Calculated properties

GAM run on Ag₂ZnPbTe₄ in I4̄ finished: electronic DOS in a window of about ±0.2 eV centered on the Fermi energy = 0.208 states/eV per atom
HSE06 run on magnesium selenide in P4₂/mnm finished: lowest optical phonon frequency at Γ (imaginary shown as negative) = 29.92 cm^-1
PBEsol run on Cd₂Sn₂BiAs₃ in C2 finished: cell volume per atom = 30 Å³/atom
PBEsol run on TlSiP in R3m finished: GH = 34.36 GPa, aggregate Young's modulus Y (VRH) = 87.32 GPa, elastic constant C11 = 108.4 GPa, elastic constant C12 = 41.34 GPa, elastic constant C13 = 33.30 GPa, elastic constant C33 = 140.6 GPa
LDA run on Ga2AlNP2 in I-4m2 finished: hole conductivity effective mass (directional harmonic mean) = 0.255 m₀
PBEsol run on Ba2AsI in R3m finished: average electron effective mass = 0.54 m₀
PBEsol run on NaLiZrSe3 in C2/m finished: lowest optical phonon frequency at Γ (imaginary shown as negative) = 57.16 cm^-1
DD-r²SCANH run on Fr₂NaGaCl₅F in I4mm finished: computed smallest direct gap = 6.406 eV